DFT results

- Sr4SiGe3F4 [Pm]: LDA (remark: doubtful: it includes the strain energy of another functional's geometry) energy of mixing from SrGeF and SrSiF in the R-3m structure 1.637 meV/atom